BeAg₂SiTe₄ (I4̄, No. 82) was studied in PET-OMat-S (machine-learned potential), where its formation energy equals -0.2 eV atom⁻¹.

Hf₂NbBi (P4/mmm, No. 123) was studied in PBEsol, where its formation energy equals -0.2 eV atom⁻¹.

NbW4Mo (P3m1) was studied in PET-OMat-S (machine-learned potential), where its formation energy equals 0.0 eV atom⁻¹.

Within SevenNet-l3i5 (machine-learned potential), Sr₂NiCuAs₂ (P6̄m2, No. 187) is found to have a formation energy of -0.8 eV atom⁻¹.

Within BEEF-vdW, Ba2AlSi3 (Imm2) is found to have a formation energy of -0.3 eV atom⁻¹.

Within HSE06, Ca₄MgSe₅ (R3̄m, No. 166) (remark: doubtful: it includes the strain energy of another functional's geometry) is found to have a formation energy of -2.0 eV atom⁻¹.

AuAgSn (F4̄3m, No. 216) was studied in HSE06, where its formation energy equals -0.1 eV atom⁻¹.

SrCaCdGa (F4̄3m, No. 216) was studied in LDA, where its formation energy equals -0.4 eV atom⁻¹.